DFT results

TiCoIrAl (Pmmm), under biaxial strain of +2% in the (010) plane, other dimensions fixed | GGA-PBE (remark: doubtful) | energy relative to the unstrained cell 14.24 meV/atom
Ge3Sn2SiN8 (Pm), +2% uniaxial strain along [100] | GGA-PBEsol | energy relative to the unstrained cell 2.346 meV/atom | uniaxial stress, positive in tension 2.975 GPa
Pd7Ga3 (C2/m), -3% biaxial strain in the (001) plane | PET-OMAD-S (machine-learned potential) | energy relative to the unstrained cell 22.36 meV/atom | mean in-plane stress, positive in tension -8.489 GPa
In7AlP3Sb5 (P3m1), +0.8% isotropic strain within the (0001) plane | GGA-PBEsol | energy relative to the unstrained cell 0.891 meV/atom | mean in-plane stress, positive in tension 0.801 GPa
Zn2BiNbN4 (Pm), -0.75% isotropic strain within the (010) plane | PET-OMAD-S (machine-learned potential) | energy relative to the unstrained cell 1.018 meV/atom | mean in-plane stress, positive in tension -1.768 GPa
Pt3PdSi4 (Pm), +2.25% isotropic strain within the (010) plane | PET-OMAD-S (machine-learned potential) | energy relative to the unstrained cell 7.853 meV/atom | mean in-plane stress, positive in tension 3.671 GPa
Co2NiCu (Imm2), +1.2% shear strain between [100] and [010] | EAM (force field) | energy relative to the unstrained cell 0.284 meV/atom | shear stress 0.673 GPa
In3GaN3As (Amm2), strained +4.5% in shear between [001] and [100] | SevenNet-l3i5 (machine-learned potential) | energy relative to the unstrained cell 5.008 meV/atom | shear stress 2.006 GPa
spinel FeCr2S4 (Fd-3m), -1.5% biaxial strain in the (001) plane | PET-OMat-S (machine-learned potential) (remark: not the ground state) | energy relative to the unstrained cell 3.008 meV/atom | mean in-plane stress, positive in tension -1.840 GPa
rutile TiO2 (P42/mnm), +3% uniaxial strain along [001] | MACE-MPA-0 (machine-learned potential) | energy relative to the unstrained cell 9.716 meV/atom | uniaxial stress, positive in tension 9.597 GPa
Ba2TiSnO6 (P4/mmm), -2.25% isotropic strain within the (110) plane | PET-MAD-S 1.6+D3(BJ) (machine-learned potential) | energy relative to the unstrained cell 15.98 meV/atom | mean in-plane stress, positive in tension -8.892 GPa
CuAu-ordered InGaSb2, +0.8% [100] uniaxial strain | GGA-PBEsol | energy relative to the unstrained cell 0.344 meV/atom | uniaxial stress, positive in tension 0.490 GPa
InSbTe3, 2D form, biaxial strain ε∥ = +1.6% | MS2 | energy relative to the unstrained cell 3.175 meV/atom | mean in-plane stress, positive in tension 1.173 N/m
Ge2Sb2Se2Te3 (Cm), +1.5% uniaxial strain along [100] | GGA-PBEsol | energy relative to the unstrained cell 0.992 meV/atom | uniaxial stress, positive in tension 0.763 GPa
TaWCo6 (P-6m2), -0.75% isotropic strain within the (0001) plane | EAM (force field) | energy relative to the unstrained cell 1.720 meV/atom | mean in-plane stress, positive in tension -3.100 GPa
tungsten disulphide (P63/mmc), +2.4% isotropic strain within the (0001) plane | DFT-LDA | energy relative to the unstrained cell 18.35 meV/atom | mean in-plane stress, positive in tension 6.936 GPa
antiperovskite Ca3SnO (Pm-3m), strained +2.25% in shear between [001] and [110] | SevenNet-l3i5 (machine-learned potential) | energy relative to the unstrained cell 1.279 meV/atom | shear stress 0.800 GPa
A-type lutetia, -0.75% isotropic strain within the (0001) plane | PET-OMat-S (machine-learned potential) | energy relative to the unstrained cell 1.438 meV/atom | mean in-plane stress, positive in tension -2.475 GPa
ZrTiI8 (C2), -1.5% biaxial strain in the (100) plane, other dimensions held | PBE+D3(BJ) | energy relative to the unstrained cell 2.260 meV/atom | mean in-plane stress, positive in tension -0.636 GPa
Sb2Se2Te (R-3m), +2% isotropic strain within the (0001) plane | PBE+D4 | energy relative to the unstrained cell 5.583 meV/atom | mean in-plane stress, positive in tension 1.556 GPa
Mo4As3P (C2), +0.5% biaxial strain in the (100) plane | PET-OMat-S (machine-learned potential) | energy relative to the unstrained cell 0.873 meV/atom | mean in-plane stress, positive in tension 1.775 GPa
MoPt2 (Immm), -1.2% biaxial strain in the (001) plane | MEAM (force field) | energy relative to the unstrained cell 5.657 meV/atom | mean in-plane stress, positive in tension -5.058 GPa
NbZrS2Te2, 2D form, biaxial strain ε∥ = +2.4% | MACE-MPA-0 (machine-learned potential) | energy relative to the unstrained cell 8.221 meV/atom | mean in-plane stress, positive in tension 1.323 N/m
PtPdTe4 (P21/c), +2.4% uniaxial strain along [001] | GGA-PBEsol | energy relative to the unstrained cell 3.031 meV/atom | uniaxial stress, positive in tension 1.622 GPa